Computed values

optB86b-vdW on r²SCAN geometries gives magnesium diffusion by exchange with a vacancy in hexagonal Ti$_{2}$AlC (P6$_{3}$/mmc) (substitutional on the Al site, paired with V_Al) (remark: not checked against measurements) a solute–vacancy binding enthalpy at 0 K (positive when the pair is bound) of 0.02 eV. transition-state theory on PBEsol gives a single Ta adatom at an A step (with a square microfacet) of Hf(0001) (remark: the same calculation in r2SCAN+rVV10 missed its lab check on barriers; functionals disagree on its spin) a hopping rate per path along the step edge, at its foot, at 25 °C of 0.012 s⁻¹, a hopping rate per path along the step edge, at its foot, at 100 °C of 9.3 s⁻¹, a hopping rate per path along the step edge, at its foot, at 250 °C of 18000 s⁻¹ and a hopping rate per path along the step edge, at its foot, at 400 °C of 1.2e+06 s⁻¹. r²SCAN molecular dynamics predicts that the recoil ejection of F from the surface of initially adsorbate-free Al(111) slab with F added at an areal density of 3.6 nm⁻² (single trajectory, topmost F bonded to 1 surface Al atom and given 7.732 eV of kinetic energy along the outward normal, 0.83 nm² supercell, T = 0 K) has a height of the F atom above its initial position at 6.33 fs of 0.54 Å, a height of the F atom above its initial position at 13.78 fs of 1.07 Å, a height of the F atom above its initial position at 21.23 fs of 1.51 Å, a height of the F atom above its initial position at 32.03 fs of 2.03 Å, a height of the F atom above its initial position at 44.91 fs of 2.55 Å and a height of the F atom above its initial position at 59.46 fs of 3.07 Å. DD-PBE0 on HSE06 geometries gives the complex formed by a nitrogen atom occupying a phosphorus lattice site and a vacant gallium site in GaP (charge -1, spin 1, about C3v symmetry, nucleus: Ga with 4 P at 2.36 to 2.37 Å, 4.6 Å from the atom with the most spin, mean of 6 alike) a net unpaired spin inside the atomic Voronoi polyhedron of -0.001 electrons. HSE06 on r²SCAN geometries predicts that an O atom (neighbours Zn at 1.91 Å (which has 4 O), Zn at 1.94 Å (4 O), In at 2.14 Å (5 O), In at 2.37 Å (4 O); 3.3 Å from the defect) at an O vacancy holding one H (charge -1; as H on metal; the missing O was bonded to 3 In and 1 Zn; nearest metals In at 2.1 Å, Zn at 2.3 Å, In at 2.4 Å, In at 2.4 Å and In at 3.1 Å) in amorphous In-Ga-Zn oxide (In:Ga:Zn = 1:3:6) (remark: such values missed their lab check; a learned potential made the glass; it may ionize in a larger cell; metals trap two of the electrons, and in HSE06 such forms are almost never as stable as charge +1) has a ¹⁷O NMR quadrupolar coupling parameter C_Q of 1.58 MHz and a quadrupolar asymmetry parameter η$_{Q}$ of 0.86. PBEsol on r²SCAN+rVV10 geometries predicts that Bi/Na-substituted SrTiO$_{3}$ in the perovskite structure (1 Sr-site Bi and 1 Sr-site Na per 8 f.u.) (lowest-energy config. found, stress = 0, SG P1, pseudocubic a ≤ b ≤ c) (remark: not checked against measurements; functionals give different space groups) has an average BEC of Sr along a of 2.49 e, a ⟨Z*$_{bb}$⟩ of Sr of 2.54 e, an avg. Sr Born effective charge (BEC, cc component) of 2.64 e, an average BEC of Na along a of 1.26 e, a ⟨Z*$_{bb}$⟩ of Na of 1.18 e and an avg. Na Born effective charge (BEC, cc component) of 1.19 e. binary-encounter-Bethe (BEB) theory on G0W0 levels//ωB97X-D3(BJ) predicts that gaseous Sb(NEtMe)2(OH) (name: bis(ethylmethylamido)(hydroxo)antimony) (remark: this method missed its lab check) has a maximum total ionisation cross section by electron impact of 29.6 Å². RPBE on rescaled r²SCAN geometries gives a freestanding 1.12-nm-thick (101)-oriented thin film of tetragonal CuAl$_{2}$ (I4/mcm) (18-atomic-layer slab, both surfaces Al-terminated, unrelaxed spacing of 0.34 Å to the subsurface Cu layer, ordered H adlayer (4.3 atoms/nm²) on the top surface, T = 300 K, transport along [010]) (remark: not checked against measurements) a ballistic Landauer conductance per width of 7.69 G₀/nm, a Sharvin conductance per unit area of 0.520 ×10¹⁵ S/m², a ballistic conductance per area normalized to the bulk value of 0.552 and a conductivity normalised by its bulk value at the same constant τ of 0.319. rev-vdW-DF2 predicts that the reaction Ir(cyclo[CCH2CH2CHCHCH2CH2CH])(EtCp)* → Ir(EtCp)* + cyclo[CCH2CH2CHCHCH2CH2CH]* on Si-terminated IrSi(011) (axes b < a < c) (remark: this method missed its lab check; the barrier may be far too high, as the path may not begin at the reactant's lowest pose) has an activation energy from the adsorbed reactant of 1.40 eV. r²SCAN+rVV10 on r²SCAN geometries predicts that one extra Ag atom in porous carbon-doped silicon oxide (SiCOH) with two methyl groups for each three Si (Fermi level in the centre of the gap) (remark: not checked against measurements; the glass is a bond-switching model) has a stable charge state q of 1 e. LDA gives HfO$_{2}$:Er (Pca2₁, 6.25% cation-site substitution, 1.56% of O sites vacant for charge balance) (coherent with the (111) plane of the polar phase at -2% biaxial strain, in its own most stable orientation, one SQS supercell (Hf$_{30}$Er$_{2}$O$_{63}$)) (remark: not checked against measurements) a shortest lattice parameter of the pseudocubic cell of 4.966 Å, an intermediate edge length of the pseudocubic cell of 4.995 Å and a longest pseudocubic lattice parameter of 5.145 Å. r²SCAN+rVV10 gives the reaction WF6 → WF5* + F* (dissociative adsorption) on clean (100) surface of MgO (slab model with a 1.41 nm² lateral cell) (remark: this method missed its lab check on barriers) an E$_{a}$ (relative to the adsorbed state) of 1.38 eV, an E$_{TS}$ relative to separated reactants of -0.92 eV and a reverse activation barrier E$_{a}$(rev) of 2.32 eV.